Calculated properties

Al2NP [P3m1, #156], +0.8% biaxial strain in the (11-20) plane by r²SCAN => softest optical mode frequency at q = 0 (negative if unstable) 160.9 cm-1
InGa4P2As3 [I-4m2] by PBEsol => softest optical mode frequency at q = 0 (negative if unstable) 57.62 cm-1
InGa3AlN5 [R3m, #160] by r²SCAN => E_f -0.66 eV per atom
In3AlP2As2 [R3m, #160] by r²SCAN => density ρ 4.718 g/cm^3, average nearest-neighbor distance 2.513 angstrom, a-axis length 4.171 angstrom, cell length c 40.88 angstrom, avg. NN distance at the In site (4 neighbors) 2.580 angstrom
RbKBr2 [Fm-3m], on the lattice of RbKCl2 by LDA (remark: without LO-TO splitting) => highest optical phonon frequency at Γ 140 cm-1
AgCu2PS4 [Pmn21, #31], -0.8% biaxial strain in the (001) plane by r²SCAN => softest optical mode frequency at q = 0 (negative if unstable) 39.77 cm-1, average high-frequency dielectric constant 7.851, polarization-averaged long-wavelength refractive index 2.802
ZrVMo [Imma, #74] by optB88-vdW => density of states N(E) averaged over approximately EF ± 0.2 eV 1.129 states/eV per atom
In4AlGaN4Sb2 [P1, #1] by PBEsol => density of states N(E) averaged over approximately EF ± 0.4 eV 0.218 states/eV per atom